Simulation summary

At the r²SCAN+SOC level, holes in AgMgF3 in No. 167 (remark: The holes are so heavy that they may hop rather than move in bands, which the calculation assumes) shows a Seebeck coefficient S at T = 300 K and doping concentration 1e+18 cm⁻³ of 875 uV/K, a Seebeck coefficient S at T = 300 K and doping concentration 1e+19 cm⁻³ of 677 uV/K, a Seebeck coefficient S at T = 300 K and doping concentration 1e+20 cm⁻³ of 478 uV/K and a Seebeck coefficient S at T = 300 K and doping concentration 1e+21 cm⁻³ of 281 uV/K. According to r²SCAN+SOC, CB electrons in Mg2AsPO7 in No. 8 has a Seebeck coefficient S at T = 300 K and doping concentration 1e+18 cm⁻³ of -407 uV/K, a Seebeck coefficient S at T = 300 K and doping concentration 1e+19 cm⁻³ of -216 uV/K and a Seebeck coefficient S at T = 300 K and doping concentration 1e+20 cm⁻³ of -70 uV/K.